Compound & Case & Theory & Remark & Fermi level above the amorphous InGa$_{3}$Zn$_{2}$O$_{8}$ VBM at which charge states +1 and 0 have equal formation energy [eV] & E$_{C}$ − E$_{t}$ (+1/0, a-InGa$_{3}$Zn$_{2}$O$_{8}$) [eV] & Fermi level above the amorphous Al$_{2}$O$_{3}$ VBM at which charge states +1 and 0 have equal formation energy [eV] & E$_{C}$ − E$_{t}$ (+1/0, a-Al$_{2}$O$_{3}$) [eV] \\
\hline
Ga-site Ti near the a-Al$_{2}$O$_{3}$/a-InGa$_{3}$Zn$_{2}$O$_{8}$ interface & at a depth of 0.4 Å in amorphous InGa$_{3}$Zn$_{2}$O$_{8}$ from interface 1, 4-fold coordinated by O & HSE & one site in one model; one charge is only metastable; the glass itself may hold the carrier & 3.65 & -0.79 & 3.39 & 2.05 \\